First-principles data

rev-vdW-DF2 gives gaseous Mn(C3HF4)(CO)5 (C3HF4 has SMILES FC(F)=[C-]C(F)F) (from the crystal with space group P21/c, 4 formula units per primitive cell) a total dipole moment of 1.18 D, a lowest harmonic vibrational wavenumber of 13 cm^-1 and a ⟨Mn–C⟩ of 1.886 Å.
rev-vdW-DF2 gives gaseous Zr(C16H29Si)(C7H7) (C16H29Si has SMILES Cc1c(C(C)C)c(C(C)C)c(C)[c-]1[Si](C)(C)C, C7H7 has SMILES C1=CC=C[CH-]C=C1) (from the crystal with space group Cmce, 4 formula units per primitive cell) a total dipole moment of 2.92 D and a ⟨Zr–C⟩ of 2.419 Å.
ωB97X-D3(BJ) gives gaseous Ga(C2H5)2(PH2) a permanent dipole moment of 1.69 D.
ωB97X-D3(BJ) predicts that gaseous Zr(NH2)F3 has a permanent dipole moment of 2.53 D.